{"formula": "Rb2ReBr5F", "sg": "I4mm", "xc": "r2SCAN+rVV10", "distance to the next valence band of its spin [eV]": 0.12}
{"formula": "AcRhF7", "sg": "P2_1", "xc": "r²SCAN", "distance to the next valence band of its spin [eV]": 0.00}
{"formula": "LiYUSe4", "sg": "Imma", "xc": "r2SCAN+rVV10", "distance to the next valence band of its spin [eV]": 0.07}
{"formula": "PbCoOsO6", "sg": "P312", "xc": "r2SCAN+U", "distance to the next valence band of its spin [eV]": 0.04}